Computed values

Crystal & Case & Functional & Remark & Result \\
\hline
single W adatom at a densely packed step edge of Ag(100) & - & GGA-PBEsol & the same calculation in r2SCAN+rVV10 missed its lab check on metal adatoms; the adatom is metastable, as it's lower once it enters or rearranges the surface & adsorption energy at the step's foot, from the free atom (negative if bound) -3.784 eV \\
low-cristobalite SiO$_{2}$(101) carrying 4.9 single silanol (≡Si–OH) sites per nm² & etch step (*NH)(*O)2SiF + HF(g) → (*NH)(*O)SiF2 + *OH (HF breaking the Si-O back bond; NH in place of one of the site's O neighbours), periodic slab with a lateral area of 1.63 nm² & HSE06-D3(BJ)//r2SCAN+rVV10 with a CCSD(T) cluster correction & not checked against measurements & adsorption energy before reaction (negative if bound) -0.62 eV; reaction energy (from the separated reactants to the product) 0.44 eV \\
gas-phase dissociation BH3(NMe3) → BH3 + NMe3 & - & PBE0-D3(BJ)//ωB97X-D3(BJ) & not checked against measurements & bond dissociation energy at 0 K 1.59 eV \\
amorphous InGaZnO$_{4}$ with a low mass density of 5.53 g cm⁻³ & O atom (bonded to 2 Ga and 1 Zn; 3.47 Å from the defect) at an O vacancy (charge +2; the missing O was bonded to 1 In and 3 Zn; nearest metals Zn at 2.1 Å, In at 2.2 Å, Zn at 2.7 Å, Zn at 2.8 Å and Ga at 3.3 Å) & LAK on r2SCAN geometries & such values missed their lab check; a learned potential made the glass; the sign means little, as η is near 1 & quadrupole coupling C_Q of ¹⁷O 4.73 MHz \\
Si–Au pair (neutral atoms, isolated) & state: lowest found, energy reference: free atoms & scalar-relativistic r2SCAN & not checked against measurements & interaction energy (0.25 Å apart) 10294.7 eV; interaction energy (0.3 Å apart) 6593.2 eV; interaction energy (0.35 Å apart) 4438.0 eV; interaction energy (0.4 Å apart) 3092.0 eV; interaction energy (0.45 Å apart) 2199.0 eV; interaction energy (0.5 Å apart) 1591.9 eV \\
elementary step Al(CH$_{3}$)$_{2}$Cl* + TaBr$_{5}$* → Al(CH$_{3}$)$_{2}$BrCl* + TaBr$_{4}$* on Al-terminated Al$_{3}$Ta(110) & - & optB88-vdW//rev-vdW-DF2 & this method puts whole depositions too far uphill & reaction energy (each species adsorbed separately) -1.02 eV \\
clean W(110) & reaction HfCpCl3 → C5H4Cl3Hf* + H* (by C-H scission; HfCpCl3 = trichloro(cyclopentadienyl)hafnium) at a full inhibitor layer of butanethiol (bound by BuSH → C4H9* + S* + ½ H2; 2.7 per nm²), at a gas pressure of 10 Pa, in a 1.48 nm² simulation cell & transition-state theory on r2SCAN+rVV10 & not checked against measurements; the inhibitors move aside, over an unknown barrier; with estimated vibrations & Arrhenius activation energy of the reaction from the adsorbed state (250 °C) 1.18 eV; log10 of the prefactor of the reaction from the adsorbed state in s⁻¹ (250 °C) 12.2; log10 of the rate constant of the reaction from the adsorbed state in s⁻¹ (250 °C) 0.8; log10 of the reverse rate constant in s⁻¹ (250 °C) 3.0; log10 of the reaction probability per collision (250 °C) -10.6 \\
orthorhombic antipolar HfO$_{2}$ (space group No. 61, Pbca) containing lutetium on 12.5% and niobium on 12.5% of its cation sites & zero external stress, random alloy modelled by one Hf$_{24}$Lu$_{4}$Nb$_{4}$O$_{64}$ SQS & r²SCAN & not checked against measurements & energy relative to the polar Pca21 phase -12.6 meV per formula unit \\
otherwise H-covered Si(110) & band of the bend of SiH bonded to three Si (4 modes per cell) at the reacting site after the step SbH3(g) → SbH2* + H* (at two bonded surface atoms (bare Si and bare Si)), 1.3 nm² cell & GGA-PBEsol & not checked against measurements; the product may have lower forms; rough, from few k-points & infrared intensity (per cell, summed over both in-plane directions) 1100 km/mol \\
an isolated pair of neutral Mn and In atoms & lowest electronic state found, spin-unrestricted & scalar-relativistic LDA & unlike r2SCAN's & net number of unpaired spins (1.2 Å apart) 0.00; net number of unpaired spins (1.4 Å apart) 2 \\
AlN & Li interstitial defect (Li$_\text{i}$), defect charge of +1 & r²SCAN & - & distance from Li to N (the 3 nearest N) 1.93 Å; stretching force constant between Li and N (the 3 nearest N) 2.8 eV/Å²; distance from Li to Al (the 3 nearest Al) 2.23 Å; stretching force constant between Li and Al (the 3 nearest Al) 5.5 eV/Å²; distance from Li to Al (the 4th to 6th nearest Al) 2.36 Å; stretching force constant between Li and Al (the 4th to 6th nearest Al) 4.0 eV/Å² \\
Pt(MeCp)(CH3)3 adsorbed on Si-terminated PtSi(011) (axes b < a < c) precovered with 3.8 N(CH3)2 per nm² & 1.58 nm² cell & rev-vdW-DF2 & this method missed its lab check on clean surfaces & adsorption energy (negative if bound) -0.51 eV \\